Q: What does r²SCAN+U give for Mn3O5B (No. 10)?
A: The elastic constant (C11) is 299 GPa, the elastic constant (C12) is 99.2 GPa, the elastic constant (C13) is 125 GPa, the elastic constant (C22) is 247 GPa, the elastic constant (C23) is 99.6 GPa and the elastic constant (C33) is 296 GPa.

Task: estimate the r²SCAN+U result for DyCrO4 (I4122).
Answer: elastic constant (C11) 243 GPa, elastic constant (C12) 63.4 GPa, elastic constant (C13) 93.4 GPa, elastic constant (C33) 329 GPa, elastic constant (C44) 51.7 GPa and elastic constant (C66) 17.2 GPa

Q: What does r²SCAN+U give for LaNiO3 (lanthanum nickel oxide) (No. 127)?
A: The elastic constant (C11) is 316 GPa, the elastic constant (C12) is 131 GPa, the elastic constant (C13) is 108 GPa, the elastic constant (C33) is 295 GPa, the elastic constant (C44) is 91.0 GPa and the elastic constant (C66) is 104 GPa.

Task: estimate the r²SCAN+U result for GdCr3(BO3)4 (R32).
Answer: elastic constant (C11) 378 GPa, elastic constant (C12) 178 GPa, elastic constant (C13) 118 GPa, elastic constant (C33) 227 GPa, elastic constant (C44) 67.8 GPa and elastic constant (C14) 42.3 GPa

Experimentally, Ba(NO2)2·H2O (P65) has a C11 of 54.2 GPa (single crystal), a C12 of 27.5 GPa (single crystal), a C13 of 17.8 GPa (single crystal), a C33 of 29.9 GPa (single crystal) and a C44 of 11.2 GPa (single crystal).
Task: estimate the DFT-r2SCAN result for Ba(NO2)2·H2O (No. 170).
Answer: elastic constant (C11) 60.6 GPa, elastic constant (C12) 30.0 GPa, elastic constant (C13) 16.5 GPa, elastic constant (C33) 33.0 GPa and elastic constant (C44) 12.9 GPa

Task: estimate the DFT-r2SCAN result for Sc3RhIn3Ge2 (P-62m).
Answer: elastic constant (C11) 166 GPa, elastic constant (C12) 64.9 GPa, elastic constant (C13) 66.2 GPa, elastic constant (C33) 154 GPa and elastic constant (C44) 69.1 GPa

Task: estimate the r²SCAN+U result for Li2VO8P2 (No. 14).
Answer: elastic constant (C44) 32.2 GPa, elastic constant (C55) 40.9 GPa, elastic constant (C66) 37.8 GPa, elastic constant (C15) 0.7 GPa, elastic constant (C25) -8.1 GPa and elastic constant (C35) -23.7 GPa

Task: estimate the DFT-r2SCAN result for NiRhSe6 (nickel rhodium selenide) (No. 2).
Answer: elastic constant (C45) -0.9 GPa, elastic constant (C46) -5.8 GPa and elastic constant (C56) 0.0 GPa

Task: estimate the r²SCAN+rVV10 result for La4PTeS2 (P2/m).
Answer: elastic constant (C44) 61.4 GPa, elastic constant (C55) 61.0 GPa, elastic constant (C66) 43.9 GPa, elastic constant (C15) -25.6 GPa, elastic constant (C25) 25.6 GPa and elastic constant (C35) 1.9 GPa

Q: What does DFT-r2SCAN give for YSc4Zr intermetallic (No. 38)?
A: The elastic constant (C44) is 29.6 GPa, the elastic constant (C55) is 33.9 GPa and the elastic constant (C66) is 31.2 GPa.

Task: estimate the r²SCAN+U result for FeCaGe2O6 (No. 15).
Answer: elastic constant (C44) 51.5 GPa, elastic constant (C55) 36.6 GPa, elastic constant (C66) 24.5 GPa, elastic constant (C15) 12.3 GPa, elastic constant (C25) 2.5 GPa and elastic constant (C35) 12.6 GPa

Q: What does r²SCAN+U give for Gd2V2O7 (Fd-3m)?
A: The elastic constant (C11) is 345 GPa, the elastic constant (C12) is 134 GPa and the elastic constant (C44) is 80.8 GPa.

Q: What does r²SCAN+U give for CaBi2MnO6 (calcium bismuth manganese oxide) (No. 146)?
A: The elastic constant (C11) is 170 GPa, the elastic constant (C12) is 129 GPa, the elastic constant (C13) is 55.5 GPa, the elastic constant (C33) is 123 GPa, the elastic constant (C44) is 37.1 GPa and the elastic constant (C14) is -12.9 GPa.

Q: What does r²SCAN+U give for Mg3Ti9O20 (magnesium titanium oxide) (No. 1)?
A: The elastic constant (C24) is -0.1 GPa, the elastic constant (C25) is 0.0 GPa, the elastic constant (C26) is 2.7 GPa, the elastic constant (C34) is -0.1 GPa, the elastic constant (C35) is -0.1 GPa and the elastic constant (C36) is 11.1 GPa.

Task: estimate the DFT-r2SCAN result for SrLaB12 (strontium lanthanum boride) (No. 225).
Answer: elastic constant (C11) 468 GPa, elastic constant (C12) 18.3 GPa and elastic constant (C44) 90.4 GPa

Q: What does DFT-r2SCAN give for Al4ZnAs4Se (No. 160)?
A: The elastic constant (C11) is 137 GPa, the elastic constant (C12) is 45.4 GPa, the elastic constant (C13) is 37.0 GPa, the elastic constant (C33) is 146 GPa, the elastic constant (C44) is 36.7 GPa and the elastic constant (C14) is -12.5 GPa.

Q: What does DFT-r2SCAN give for Ca2Ni3B6 (calcium nickel boride) (No. 65)?
A: The elastic constant (C44) is 123 GPa, the elastic constant (C55) is 154 GPa and the elastic constant (C66) is 130 GPa.

Task: estimate the DFT-r2SCAN result for NiCu3 intermetallic (No. 10) (remark: elastically unstable).
Answer: elastic constant (C44) 79.1 GPa, elastic constant (C55) 52.7 GPa, elastic constant (C66) 26.4 GPa, elastic constant (C15) -0.4 GPa, elastic constant (C25) -61.2 GPa and elastic constant (C35) 55.7 GPa

Q: What does DFT-r2SCAN give for VCoGe (vanadium cobalt germanide) (No. 62)?
A: The elastic constant (C44) is 96.3 GPa, the elastic constant (C55) is 102 GPa and the elastic constant (C66) is 123 GPa.

Task: estimate the r²SCAN+rVV10 result for arsenic trioxide (As2O3) (No. 4).
Answer: elastic constant (C44) 8.8 GPa, elastic constant (C55) 12.1 GPa, elastic constant (C66) 25.9 GPa, elastic constant (C15) -5.1 GPa, elastic constant (C25) 2.2 GPa and elastic constant (C35) -3.2 GPa

Task: estimate the DFT-r2SCAN result for Hf2Ta2Rh intermetallic (No. 139).
Answer: elastic constant (C11) 239 GPa, elastic constant (C12) 137 GPa, elastic constant (C13) 138 GPa, elastic constant (C33) 251 GPa, elastic constant (C44) 74.2 GPa and elastic constant (C66) 71.6 GPa

Q: What does r²SCAN+U give for BaGd2CoO5 (barium gadolinium cobalt oxide) (No. 71)?
A: The elastic constant (C11) is 268 GPa, the elastic constant (C12) is 58.8 GPa, the elastic constant (C13) is 108 GPa, the elastic constant (C22) is 262 GPa, the elastic constant (C23) is 70.1 GPa and the elastic constant (C33) is 235 GPa.

Q: What does DFT-r2SCAN give for Li3TbBi2 intermetallic (No. 164)?
A: The elastic constant (C11) is 92.0 GPa, the elastic constant (C12) is 17.2 GPa, the elastic constant (C13) is 19.0 GPa, the elastic constant (C33) is 82.6 GPa, the elastic constant (C44) is 33.2 GPa and the elastic constant (C14) is -15.0 GPa.

Q: What does DFT-r2SCAN give for CaRhSn intermetallic (No. 62)?
A: The elastic constant (C11) is 103 GPa, the elastic constant (C12) is 53.9 GPa, the elastic constant (C13) is 67.8 GPa, the elastic constant (C22) is 118 GPa, the elastic constant (C23) is 88.0 GPa and the elastic constant (C33) is 133 GPa.

Q: What does r²SCAN+rVV10 give for Zr4PTe5 (No. 12)?
A: The elastic constant (C44) is 42.8 GPa, the elastic constant (C55) is 32.6 GPa, the elastic constant (C66) is 35.4 GPa, the elastic constant (C15) is 6.8 GPa, the elastic constant (C25) is -7.2 GPa and the elastic constant (C35) is -8.0 GPa.

Task: estimate the DFT-r2SCAN result for La2Ir4AuSn3 intermetallic (No. 115).
Answer: elastic constant (C11) 175 GPa, elastic constant (C12) 105 GPa, elastic constant (C13) 125 GPa, elastic constant (C33) 194 GPa, elastic constant (C44) 33.0 GPa and elastic constant (C66) 40.1 GPa

Q: What does r²SCAN+U+rVV10 give for CoPO3F·3H2O (P-1)?
A: The elastic constant (C24) is 5.1 GPa, the elastic constant (C25) is -8.6 GPa, the elastic constant (C26) is -9.3 GPa, the elastic constant (C34) is -2.3 GPa, the elastic constant (C35) is 2.2 GPa and the elastic constant (C36) is -3.3 GPa.

Task: estimate the DFT-r2SCAN result for HoAgSe2 (P212121).
Answer: elastic constant (C11) 81.8 GPa, elastic constant (C12) 39.0 GPa, elastic constant (C13) 45.1 GPa, elastic constant (C22) 83.5 GPa, elastic constant (C23) 48.6 GPa and elastic constant (C33) 101 GPa

Task: estimate the DFT-r2SCAN result for LaPd2Cu3 intermetallic (No. 65).
Answer: elastic constant (C44) 45.3 GPa, elastic constant (C55) 45.4 GPa and elastic constant (C66) 44.9 GPa

Q: What does r²SCAN+rVV10 give for C14H16N8O4Pt (P-1)?
A: The elastic constant (C11) is 22.0 GPa, the elastic constant (C12) is 10.4 GPa, the elastic constant (C13) is 10.9 GPa, the elastic constant (C22) is 22.7 GPa, the elastic constant (C23) is 6.3 GPa and the elastic constant (C33) is 20.8 GPa.

Q: What does DFT-r2SCAN give for IrCuZn2 intermetallic (No. 123)?
A: The elastic constant (C11) is 254 GPa, the elastic constant (C12) is 138 GPa, the elastic constant (C13) is 160 GPa, the elastic constant (C33) is 233 GPa, the elastic constant (C44) is 107 GPa and the elastic constant (C66) is 97.3 GPa.

Task: estimate the DFT-r2SCAN result for ScZr2Ga9 intermetallic (No. 123).
Answer: elastic constant (C11) 151 GPa, elastic constant (C12) 70.3 GPa, elastic constant (C13) 71.9 GPa, elastic constant (C33) 146 GPa, elastic constant (C44) 33.5 GPa and elastic constant (C66) 38.0 GPa